Simulation summary

Q: What does r2SCAN+rVV10 with HSE06 band edges give for Pr2O2S (01-11) [P-3m1] with a ZnS (110) [F-43m] overlayer (remark: 4f levels left out)?
A: The VBO (ZnS − Pr2O2S) is 0.20 eV and the CBO (ZnS − Pr2O2S) is -0.27 eV.

Q: What does r2SCAN with HSE06 band edges give for the YCu2/Si (111) metal-semiconductor junction (remark: this method failed its lab check)?
A: The Schottky barrier to the conduction band is 0.30 eV and the Schottky barrier to the valence band is 0.81 eV.

Q: What does r2SCAN+rVV10 with HSE06 band edges give for SnSe2 on Mo0.5W0.5Te2 (remark: unreliable, as it has next to no gap; this method failed a lab check: barrier for holes)?
A: The VBO (Mo0.5W0.5Te2 − SnSe2) is 1.249 eV.

Task: estimate the r2SCAN+rVV10 result for Fm-3m MgO(100) on Fm-3m BaO(100).
Answer: W_sep 0.47 J m⁻², minimum interfacial distance 2.13 angstrom and potential step due to the interface dipole 1.06 eV

Task: estimate the HSE result for interstitial Cu at the C49-TiSi2(021)/Si(110) interface (areal density 1.19 × 10¹⁴ cm⁻²) (remark: another sort of site lies lower; the contact is strongly strained; an idealized interface; the same calculation in r2SCAN failed its lab check).
Answer: energy change on moving the impurity from bulk silicon to the interface -2.04 eV, interface segregation energy relative to bulk C49-TiSi2 -1.80 eV and partition energy, bulk C49-TiSi2 minus bulk Si -0.24 eV

Task: estimate the r2SCAN+rVV10 with HSE06 band edges result for Ag5SbS4 (110) [Cmc21] with a MnTe (0001) [P63/mmc] overlayer.
Answer: VBO (MnTe − Ag5SbS4) 1.58 eV and CBO (MnTe − Ag5SbS4) 1.16 eV

Task: estimate the r2SCAN with HSE06 band edges result for Os3Ta in contact with a-ZrO2 (remark: a learned potential made the glass; doubtful).
Answer: Schottky barrier to the valence band 3.643 eV

Q: What does r²SCAN give for the Cr3Si/Si (001) metal-semiconductor junction, with interfacial Pt?
A: The specific interface energy γi is 1.45 J m⁻².

Task: estimate the r2SCAN+rVV10 with HSE06 band edges result for BeO (11-20) [P63mc] with an AlSb (110) [F-43m] overlayer.
Answer: VBO (AlSb − BeO) 4.24 eV and CBO (AlSb − BeO) -3.81 eV

Task: estimate the r2SCAN+rVV10 result for a film of CuI (11-20) [P63mc] on Sc2O3 (100) [Ia-3].
Answer: W_sep 0.91 J m⁻², minimum interfacial distance 1.87 angstrom and potential step due to the interface dipole 1.23 eV

Task: estimate the a dielectric-dependent hybrid + spin-orbit coupling result for the junction between SrGeO3 and K0.5Na0.5TaO3 on a (001) SrTiO3 substrate.
Answer: VBO (SrGeO3 − K0.5Na0.5TaO3) 0.362 eV, calculated band gap of SrGeO3 2.206 eV and calculated band gap of K0.5Na0.5TaO3 4.009 eV

Q: What does r2SCAN+rVV10 give for Pmmn Ag3Sn(001) on Fddd Sc2S3(001) (remark: this method failed a lab check: work of separation)?
A: The W_sep is 0.68 J m⁻².

Task: estimate the r2SCAN+rVV10 result for a film of Au (111) [Fm-3m] on LaAlO3 (11-20) [R-3c] (remark: this method failed a lab check: work of separation).
Answer: W_sep 0.82 J m⁻²

Task: estimate the r2SCAN with HSE06 band edges result for largely disordered BeZn on amorphous HfO2 with 7 O/nm² between them (remark: a learned potential made the glass; doubtful).
Answer: Schottky barrier to the valence band 4.236 eV

Q: What does r2SCAN+rVV10 give for the WO3 (001)–Ni (111) interface (remark: this method failed a lab check: a work of adhesion's change between two substrates)?
A: The W_sep is 0.96 J m⁻², the adhesion energy Wad (capped at twice the metal's surface energy) is 0.96 J m⁻² and the equilibrium contact angle is 128 °.

Q: What does r2SCAN+rVV10 give for a film of LaRu2 (110) [Fd-3m] on HfGeTe4 (010) [Cmc21]?
A: The minimum interfacial distance is 2.49 angstrom and the potential step due to the interface dipole is -0.53 eV.

Task: estimate the r2SCAN+rVV10 with HSE06 band edges result for Ti2AlC (0001) [P63/mmc] on SrCu2O2 (100) [I41/amd] (remark: this method failed a lab check: a barrier's change between two metals on one substrate).
Answer: Schottky barrier to the conduction band 1.01 eV and Schottky barrier to the valence band 2.09 eV

Q: What does r2SCAN+rVV10 give for a film of Mg3NF3 (100) [Pm-3m] on AlSb (110) [F-43m]?
A: The W_sep is 0.76 J m⁻², the minimum interfacial distance is 1.96 angstrom and the potential step due to the interface dipole is -2.02 eV.

Task: estimate the r2SCAN+rVV10 result for the ZnO (10−10)–TiAl (101) interface.
Answer: interfacial separation 1.92 angstrom

Task: estimate the r2SCAN+rVV10 with HSE06 band edges result for InSb (100) [F-43m] with an AgInTe2 (001) [I-42d] overlayer, lattice match 2 (remark: not checked against measurements).
Answer: VBO (AgInTe2 − InSb) -0.14 eV and CBO (AgInTe2 − InSb) 0.56 eV

Q: What does r2SCAN+rVV10 with HSE06 band edges give for the 2D heterostructure WSTe/MoS2 (remark: this method failed a lab check: barrier for holes)?
A: The VBO (MoS2 − WSTe) is -1.529 eV.

Task: estimate the r2SCAN+rVV10 result for a film of NbIr (101) [P4/mmm] on MoSi2 (101) [I4/mmm].
Answer: W_sep 4.02 J m⁻², minimum interfacial distance 2.26 angstrom and work function of NbIr minus that of MoSi2 -0.71 eV

Q: What does r2SCAN+rVV10 give for W(110) on LiCl(001) (rock salt structure)?
A: The interfacial separation is 2.88 angstrom.

Q: What does r2SCAN+rVV10 with HSE06 band edges give for I-42d CuAlTe2(001) on Pbca PdSe2(001)?
A: The VBO (CuAlTe2 − PdSe2) is -0.76 eV.